{"formula": "bixbyite In2O3", "sg": "Ia-3", "case": "F on O's site next to Zn on In's site, charge +1, spin 1/2, on the In site with 6 O at a mean 2.19 Å, about C1 symmetry, nucleus: In with 6 O at 2.17 to 2.22 Å, 2.22 Å from the atom with the most spin", "xc": "DD-PBE0 on HSE06 geometries", "indium-115 quadrupole coupling constant eQV_zz/h [MHz]": 152, "spin density integrated over the atom's Voronoi cell [electrons]": -0.004}